Calculated properties

| Crystal | System | Method | Remark | log10[uptake rate on Si$_{3}$N$_{4}$ / uptake rate on SiO$_{2}$] at 150 °C | log10[uptake rate on Si$_{3}$N$_{4}$ / uptake rate on SiO$_{2}$] at 250 °C | log10[uptake rate on Si$_{3}$N$_{4}$ / uptake rate on SiO$_{2}$] at 350 °C |
|---|---|---|---|---|---|---|
| a-Si$_{3}$N$_{4}$ (4.3 NH$_{2}$/nm², 4.3 NH/nm²) vs. a-SiO$_{2}$ (4.1 OH/nm²) | initial uptake of HfCl4 after the inhibitor trimethoxy(propyl)silane (100 Pa; a layer with a one-molecule gap in each cell wherever it stays), precursor partial pressure 10 Pa | transition-state theory on ωB97M-V//r2SCAN+rVV10 (no better than guessing on published processes) | r2SCAN+rVV10 missed its lab check on sticking probabilities; first steps on ideal surfaces, not a film's selectivity; one patch of a glass that a learned potential made; the slab has a lower form; this approach missed its lab check on selectivity; uptake on Si3N4 may be too high | 0.0 | 0.0 | 0.0 |